First-principles data

Bi2Fe4O9 (Pbam), Cl substituting for O (site 1 of 4), 1 in 18 / DFT (r2SCAN) (remark: not the ground state) / substitutional energy 1.0 eV
cadmium diarsenide (CdAs2) (I4_122, No. 98), manganese-on-arsenic substitution, 1 in 16 / mBEEF (remark: doubtful: it includes the strain energy of another functional's geometry) / substitutional energy 1.9 eV
hexagonal palladium monotelluride, hafnium-on-palladium substitution, 1 in 16 / DFT (PBEsol) / substitutional energy -0.4 eV
Cd2PbSTe2 (P3m1, No. 156), mercury-on-cadmium substitution (next to 4 Te), 1 in 8 / DFT (r2SCAN) / substitutional energy 0.8 eV
In3Ga2AlAs6 (P2), Pb substituting for In (site 2 of 2), 1 in 6 / r2SCAN+rVV10+SOC (remark: doubtful: it includes the strain energy of another functional's geometry) / substitutional energy 1.6 eV
ZrMo2O8 (C2/m), Sc substituting for Zr, 1 in 4 / rVV10 (remark: doubtful: the cells may differ in a second way, such as a distortion that only some of them made, so their differences needn't come from the stated change) / substitutional energy 2.7 eV
Y4C2Te (P2_1/m, No. 11), iodine-on-tellurium substitution, 1 in 4 / DFT (PBEsol) / substitutional energy 0.9 eV
defect chalcopyrite manganese gallium selenide, silver-on-manganese substitution, 1 in 5 / DFT (r2SCAN) / substitutional energy 2.2 eV
L12 Pt3Fe (Pm-3m, No. 221), scandium-on-iron substitution, 1 in 8 / DFT (PBEsol) (remark: not the ground state) / substitutional energy -3.4 eV
copper(I) tetracyanoborate (CuBC4N4) (P-43m, No. 215), bromine-on-nitrogen substitution, 1 in 16 / hybrid DFT (HSE06) / substitutional energy 3.5 eV
A15 RhCr3, ruthenium-on-rhodium substitution, 1 in 8 / MACE-MPA-0 (machine-learned potential) / substitutional energy 0.1 eV
Hf2ZrRhAu2Al3 (Amm2), Ta substituting for Zr, 1 in 4 / DFT (r2SCAN) / substitutional energy 1.5 eV